Calculated properties

Sn2GeSi (Pmm2), +1% uniaxial strain along [001]; PBE (remark: doubtful); density of states N(E) averaged over approximately E_F ± 0.2 eV: 0.083 states/eV per atom
Pt2Si (P-62m), +3% uniaxial strain along [1-100]; PBE; density of states N(E) averaged over approximately E_F ± 0.2 eV: 0.196 states/eV per atom
Cd2PdIn (F-43m, #216), cell parameters taken from Mg2PdIn; PBEsol; density of states N(E) averaged over approximately E_F ± 0.2 eV: 0.230 states/eV per atom; average Fermi velocity: 12.75 10⁵ m/s
PdCd3 (Pm-3m); PBE (remark: doubtful); density of states N(E) averaged over approximately E_F ± 0.2 eV: 0.325 states/eV per atom
CuS (Fm-3m); r²SCAN; density of states N(E) averaged over approximately E_F ± 0.2 eV: 0.504 states/eV per atom; average Fermi velocity: 7.846 10⁵ m/s
CaPd2As2 (I4/mmm, #139); LDA; density of states N(E) averaged over approximately E_F ± 0.2 eV: 0.368 states/eV per atom
AuAgGa2 (Fm-3m, #225), cell parameters taken from AuScGa2; PBE; density of states N(E) averaged over approximately E_F ± 0.2 eV: 0.357 states/eV per atom; average Fermi velocity: 11.62 10⁵ m/s
CaGe2 (P63mc, #186), +3% biaxial strain in (0001), no Poisson relaxation; PBE; density of states N(E) averaged over approximately E_F ± 0.2 eV: 0.132 states/eV per atom; energy difference ΔE with respect to the unstrained lattice: 16.37 meV atom⁻¹; mean in-plane stress σ_∥ (positive = tensile): 3.352 GPa
TaSi2 (I4/mmm, #139); LDA; density of states N(E) averaged over approximately E_F ± 0.2 eV: 0.288 states/eV per atom; average Fermi velocity: 7.341 10⁵ m/s
Sn2SeTe3 (P3m1, #156); optB88-vdW; density of states N(E) averaged over approximately E_F ± 0.2 eV: 0.548 states/eV per atom
TiSnS4, sheet; PBEsol; density of states N(E) averaged over approximately E_F ± 0.2 eV: 0.142 states/eV per atom
Mn6PbGe (P4/mmm, #123); PBEsol (remark: not the ground state); density of states N(E) averaged over approximately E_F ± 0.2 eV: 1.011 states/eV per atom; degree of spin polarisation around E_F: -25.99 %; largest atomic spin magnetic moment: 2.375 μB
TiNb4C2N3 (R-3m, #166), at p = 5 GPa; LDA; density of states N(E) averaged over approximately E_F ± 0.2 eV: 0.388 states/eV per atom
HfMoN2 (P-3m1, #164), ε_[1-100] = +1.5%, uniaxial; optB88-vdW; density of states N(E) averaged over approximately E_F ± 0.2 eV: 0.342 states/eV per atom
SrZrCo4Ge4 (C2/m, #12), +2.25% (010) biaxial strain; PBE; density of states N(E) averaged over approximately E_F ± 0.2 eV: 0.638 states/eV per atom
PbNiCo2O4 (P2/m); RPBE; density of states N(E) averaged over approximately E_F ± 0.2 eV: 0.320 states/eV per atom
WMoO2S2 (P-6m2, #187), +2% (0001) biaxial strain; PBE; density of states N(E) averaged over approximately E_F ± 0.2 eV: 0.139 states/eV per atom
orthorhombic NiGe (Pnma), +1.6% uniaxial strain along [100]; LDA (VWN); density of states N(E) averaged over approximately E_F ± 0.2 eV: 0.303 states/eV per atom
T′-La2PdO4, at p = 8 GPa; PBE (remark: doubtful); density of states N(E) averaged over approximately E_F ± 0.2 eV: 0.328 states/eV per atom
Co2NiAl4 (Cm, #8); PBEsol; density of states N(E) averaged over approximately E_F ± 0.2 eV: 0.492 states/eV per atom; degree of spin polarisation around E_F: -15.27 %; largest atomic spin magnetic moment: 0.397 μB
Ir2Pt2GeSi3 (Pm, #6); LAK; density of states N(E) averaged over approximately E_F ± 0.2 eV: 0.124 states/eV per atom
NbZr2S6 (P-3m1, #164), at p = 3 GPa; LDA+SOC; density of states N(E) averaged over approximately E_F ± 0.2 eV: 0.333 states/eV per atom
MoReS4, two-dimensional (2D) nanosheet; optB88-vdW; density of states N(E) averaged over approximately E_F ± 0.2 eV: 0.582 states/eV per atom
MgSc2Ga2 (P4/mbm, #127), +1.5% biaxial strain in (001), no Poisson relaxation; PBEsol; density of states N(E) averaged over approximately E_F ± 0.2 eV: 0.756 states/eV per atom; energy difference ΔE with respect to the unstrained lattice: 3.910 meV atom⁻¹; mean in-plane stress σ_∥ (positive = tensile): 2.319 GPa